Task: estimate the r2SCAN+D3(BJ) result for a freestanding sheet of Pt4S2Se3Te3 (Cm) (2 layers).
Answer: density of states within about 0.2 eV of the Fermi level 0.236 states/eV per atom

Q: What does DFT-HSE06 give for the (110) surface plane of AlZnCoRh (F-43m) (6.2 Å film) (remark: doubtful)?
A: The density of states within about 0.2 eV of the Fermi level is 0.326 states/eV per atom and the spin polarisation near the Fermi level is -24.50 %.

Q: What does vdW-DF-cx give for the (110) surface plane of ZnPdNbTi (P4mm) (4.0 Å film) (remark: doubtful)?
A: The density of states within about 0.2 eV of the Fermi level is 0.925 states/eV per atom.

Q: What does HISS give for the (110) surface plane of AgRhTi4 (P4/mmm) (6.4 Å film)?
A: The density of states within about 0.2 eV of the Fermi level is 0.642 states/eV per atom.

Q: What does r2SCAN+SOC give for the (110) surface plane of Al2RhIr (Fm-3m) (10.5 Å film)?
A: The density of states within about 0.2 eV of the Fermi level is 0.384 states/eV per atom.

Q: What does optB88-vdW give for Au2InSb (R-3m)?
A: The density of states within about 0.2 eV of the Fermi level is 0.452 states/eV per atom and the mean Fermi velocity is 10.73 10⁵ m/s.

Q: What does rev-vdW-DF2 give for the (10-10) surface plane of Cu2V (P6/mmm) (10.7 Å film)?
A: The density of states within about 0.2 eV of the Fermi level is 0.973 states/eV per atom.

Q: What does r2SCAN+D3(BJ)-ATM give for Nb4Ta (I4/m)?
A: The density of states within about 0.2 eV of the Fermi level is 1.400 states/eV per atom.

Q: What does DFT-PBEsol give for Ag5Zr (C2/m)?
A: The density of states within about 0.2 eV of the Fermi level is 0.461 states/eV per atom, the shear modulus (Hill average) is 38.28 GPa, the Young's modulus (Hill average) is 103.8 GPa, the Poisson's ratio (Hill average) is 0.355, the longitudinal speed of sound in a polycrystal is 4.125 km/s and the transverse speed of sound in a polycrystal is 1.955 km/s.

Q: What does HSE03 give for the (110) surface of IrGe (Pnma) (6.0 Å film)?
A: The density of states within about 0.2 eV of the Fermi level is 0.378 states/eV per atom.

Task: estimate the r2SCAN-L result for WNb (Amm2).
Answer: density of states within about 0.2 eV of the Fermi level 0.663 states/eV per atom

Q: What does optB86b-vdW give for the (101) surface plane of Al3ZnRu2 (P4/mmm) (11.7 Å film)?
A: The density of states within about 0.2 eV of the Fermi level is 0.349 states/eV per atom.

Q: What does DFT-r2SCAN give for the (100) surface plane of In2Cu2Sb (C2/m) (4.3 Å film)?
A: The density of states within about 0.2 eV of the Fermi level is 0.744 states/eV per atom.

Task: estimate the DFT-HSE06 result for the (111) surface of Ir3Rh (Pm-3m) (4.4 Å film) (remark: doubtful).
Answer: density of states within about 0.2 eV of the Fermi level 0.800 states/eV per atom

Q: What does DFT-r2SCAN give for the (110) surface of ZrPtZnIn (F-43m) (4.6 Å film)?
A: The density of states within about 0.2 eV of the Fermi level is 0.927 states/eV per atom.

Q: What does mBEEF give for a (001) thin film of CrHfP (about 8 Å thick, with Fe for the outermost Hf) (remark: doubtful)?
A: The density of states within about 0.2 eV of the Fermi level is 0.421 states/eV per atom, the spin polarisation near the Fermi level is 24.61 % and the largest spin moment on one atom is 3.383 μB.